{"formula": "Li2GeO3", "sg": "No. 36", "case": "substitutional Cl on the O site (Cl_O), site 8b at 0.15 0.18 0.4", "xc": "HSE", "ε(+1/-1) − E_v [eV]": 4.27, "E_c − ε(+1/-1) [eV]": 1.40}
{"formula": "CaSrO2", "sg": "No. 141", "case": "substitutional Gd on the Ca site (Gd_Ca)", "xc": "r²SCAN with HSE06 band edges", "remark": "further charges may be stable; 4f levels left out", "ε(+1/0) − E_v [eV]": 5.00, "E_c − ε(+1/0) [eV]": 0.02}
{"formula": "zircon-type ScAsO4", "sg": "No. 141", "case": "substitutional Pm on the Sc site (Pm_Sc), in the growth that favours it most", "xc": "r²SCAN with HSE06 band edges", "remark": "further charges may be stable", "formation energy (charge 0, Fermi level at VBM) [eV]": 0.78}
{"formula": "Li8PbO6", "sg": "R-3", "case": "interstitial O", "xc": "r²SCAN with HSE06 band edges", "ε(+2/+1) − E_v [eV]": 0.45, "E_c − ε(+2/+1) [eV]": 3.63, "ε(+1/0) − E_v [eV]": 1.05, "E_c − ε(+1/0) [eV]": 3.03, "ε(0/-2) − E_v [eV]": 3.21, "E_c − ε(0/-2) [eV]": 0.87}
{"formula": "Ga27As26N", "sg": "No. 1", "case": "substitutional Mg on the Ga site (Mg_Ga), site 1a at 0.7 0.38 0.38, in the growth that favours it most", "xc": "r²SCAN with HSE06 band edges", "formation energy (charge 0, Fermi level at VBM) [eV]": 0.51, "formation energy (charge -1, Fermi level at VBM) [eV]": 0.54}
{"formula": "N-Nb2O5", "case": "(20-1)-oriented surface, O (out of NbO) termination above Nb (out of NbO2), 2 O (out of NbO2), Nb (out of NbO) and 2 O", "xc": "r²SCAN", "height of occupied surface states above the valence-band maximum (VBM) [eV]": 0.19, "isotropic surface stress f (tensile positive) [N/m]": 3.4}
{"formula": "Rh3Sc", "sg": "No. 221", "case": "(111)-oriented surface, Rh3Sc termination above Rh3Sc", "xc": "r²SCAN", "out-of-plane displacement of outer scandium atoms (positive away from the slab centre) [Å]": -0.03, "out-of-plane displacement of outer rhodium atoms (positive away from the slab centre) [Å]": -0.07}
{"formula": "Co3CeB2", "sg": "No. 191", "case": "(10-10)-oriented surface, CeCo termination above B", "xc": "r²SCAN", "work function Φ [eV]": 3.60}